Simulation summary

At the r2SCAN+rVV10 level, Ni2B(110) deposited on tetragonal GeO2(100) shows a shortest nearest-neighbor distance across the interface of 1.92 Å and a potential step due to the interface dipole of -1.59 eV.
According to r2SCAN+rVV10, Pnma MoGe2(001) on P63/mmc MoTe2(0001) has a shortest nearest-neighbor distance across the interface of 2.74 Å and a potential step due to the interface dipole of 0.08 eV.
At the r2SCAN+rVV10 level, Ti(10-10) deposited on GeSe(100) shows a shortest nearest-neighbor distance across the interface of 2.47 Å and a potential step due to the interface dipole of -0.62 eV.
At the r2SCAN+rVV10 level, ThIr5(10-10) deposited on MgAs4(101) shows a shortest nearest-neighbor distance across the interface of 2.36 Å and a potential step due to the interface dipole of 1.00 eV.
At the r2SCAN+rVV10 level, P63/mmc MnSb(10-10) on F-43m Li2AgSb(110) shows a shortest nearest-neighbor distance across the interface of 2.72 Å and a potential step due to the interface dipole of 1.28 eV.
At the r2SCAN+rVV10 level, Ta3B2(100) deposited on BaNiF6(11-20) shows a shortest nearest-neighbor distance across the interface of 1.93 Å and a potential step due to the interface dipole of -2.95 eV.
According to r2SCAN+rVV10, Hf(10-10) deposited on La2O2Te(102) has a shortest nearest-neighbor distance across the interface of 2.06 Å and a potential step due to the interface dipole of 2.16 eV.
At the r2SCAN+rVV10 level, PtTe(0001) deposited on CaPdF6(01-12) shows a shortest nearest-neighbor distance across the interface of 2.55 Å and a potential step due to the interface dipole of -1.59 eV.
At the r2SCAN+rVV10 level, HoAs(100) deposited on RuGa2(010) shows a shortest nearest-neighbor distance across the interface of 2.37 Å and a potential step due to the interface dipole of -0.94 eV.
According to r2SCAN+rVV10, PdCoO2(0001) deposited on CaF2(111) has a shortest nearest-neighbor distance across the interface of 2.17 Å and a potential step due to the interface dipole of 1.02 eV.
According to r2SCAN+rVV10, TiSi(001) deposited on hexagonal CdS(11-20) has a shortest nearest-neighbor distance across the interface of 2.27 Å and a potential step due to the interface dipole of -0.40 eV.
At the r2SCAN+rVV10 level, P-6m2 MoP(10-11) on I-42m Cu2HgSiTe4(110) shows a shortest nearest-neighbor distance across the interface of 2.40 Å and a potential step due to the interface dipole of -0.28 eV.